Simulation summary

r²SCAN with HSE06 band edges run on alpha-quartz GeO2 [P3_121], Ru(i) (remark: a lower state may be missing; an unsure finite-size correction; such peaks were too low in GaN) finished: PL band maximum ħω_max for radiative capture of a CBM electron in charge state +3 = 2.13 eV